InGeI3 (Cmcm, orthorhombic) / LDA / hole mass (harmonic mean over directions) 0.766 m_e
MgCd3Te4 (I-42m), Ga substituting for Cd (site 1 of 2), 1 in 12 / PBEsol / calculated gap between filled and empty levels 0.000 eV
Hf2ZrC2N (P3m1, trigonal), (11-20) facet, 9.8 Å thick / HSE06 / work function 3.1 eV
ThPo2Br2 (C2/m, monoclinic) / HSEsol / calculated band gap 0.0 eV
Cu2MoO5 (C2/m, monoclinic), neutral vacancy on the O sublattice (4-fold site), calculated in a cell of 32 atoms / HSE06 / calculated gap between filled and empty levels 0.733 eV / net spin moment of the cell 6 μB / largest spin moment on one atom 0.738 μB
ZrRuPdGa (I-4m2, tetragonal), (100) facet, 8.4 Å thick / PET-OMat-S (machine-learned potential) / surface energy 1.6 J/m²
HfRuSb (F-43m), neutral Hf vacancy, 24-atom cell / PBEsol+SOC / density of states within about 0.4 eV of the Fermi level 0.839 states/eV per atom
δ-Pd2Al3, (10-10) facet, 7.3 Å thick / r²SCAN+rVV10 / work function 4.6 eV
TiNi2Al5 (I4/mmm, tetragonal), (100) facet, 3.9 Å thick / LDA / calculated band gap 0.0 eV
alpha-strontium metasilicate, substitutional Ge on the O site (site 4 of 5), 1 in every 18 substituted / PBEsol / calculated gap between filled and empty levels 0.871 eV
Li4MoO5 (P-1, triclinic), substitutional P on the O site (site 2 of 5), 1 in every 20 substituted / DD-PBE0 (remark: doubtful) / calculated widest gap near the Fermi level 2.210 eV
Zr4TiN5 (I4/m), (110) surface, 20.1 Å film / LDA / work function 2.8 eV